formula	space group	case	theory	remark	result
SnGe₅SeTe₅	Cm	-	PBEsol0	-	calculated minimum direct band gap 1.340 eV
CdZn4O5	Immm	+4.5% uniaxial strain along [010]	LDA	-	volume per atom 10.2 Å³/atom
Nb11W	Immm	+1.5% uniaxial strain along [010], other dimensions held	r2SCAN	-	average DOS within approximately ±0.4 eV of the Fermi level 1.295 states/eV per atom; strain energy E_s 2.647 meV/atom; stress along the uniaxial loading direction (positive for tension) 3.084 GPa
Co2Pt2NiAl	C2/m	-3% uniaxial strain along [001]	PBEsol	-	average DOS within approximately ±0.2 eV of the Fermi level 1.075 states/eV per atom; spin polarization near the Fermi level -54.82 %; largest atomic spin magnetic moment 1.454 μ_B; strain energy E_s 10.40 meV/atom; stress along the uniaxial loading direction (positive for tension) -9.309 GPa
WRh2Al3	P4/mmm	-	PBEsol	-	volume per atom 13.8 Å³/atom
CoCu₂Sb₈	P-1	-	PBEsol	-	average DOS within approximately ±0.4 eV of the Fermi level 0.438 states/eV per atom
CSe2	Pa-3	at 1 GPa	GLLB-SC	-	electron band mass 1.61 m_0
InBr	Cmcm	-	AM05	without LO-TO splitting	highest phonon wavenumber at q = 0 (without LO–TO splitting) 92 cm⁻¹